## CuC3N7H4 (P-1)
r2SCAN+rVV10 results
bulk modulus B: 19 GPa

## CaYCuSi3 (Fmmm)
DFT-r2SCAN results
bulk modulus B: 88 GPa

## HfTi4N6 (Cmcm)
DFT-r2SCAN results
bulk modulus B: 267 GPa

## V5Mo4 (I4/mmm)
DFT-r2SCAN results
bulk modulus B: 228 GPa

## V2O2(AsO4) (P212121)
r2SCAN+U results
bulk modulus B: 125 GPa

## LaCoAl2 (Cmcm)
DFT-r2SCAN results
bulk modulus B: 74 GPa

## Cs2RbYF6 (Fm-3m)
DFT-r2SCAN results
bulk modulus B: 32 GPa

## CaIr2O6 (P-31m)
DFT-r2SCAN results
bulk modulus B: 111 GPa

## Ca6N2Se3 (R-3c)
DFT-r2SCAN results
bulk modulus B: 57 GPa

## TaRu6In5 (Cmmm)
DFT-r2SCAN results
bulk modulus B: 196 GPa

## CsNdNb2O7 (Pmc21)
DFT-r2SCAN results
bulk modulus B: 75 GPa

## NaZn(SO4)F (C2/c)
DFT-r2SCAN results
bulk modulus B: 71 GPa

## CaFeTeO6 (P-31c)
r2SCAN+U results
bulk modulus B: 107 GPa

## Ag6AuZn5 (Immm)
DFT-r2SCAN results
bulk modulus B: 110 GPa

## Ca2Ru3O8 (C2/m)
DFT-r2SCAN results
bulk modulus B: 136 GPa

## CaTi3O7 (Pnma)
DFT-r2SCAN results
bulk modulus B: 47 GPa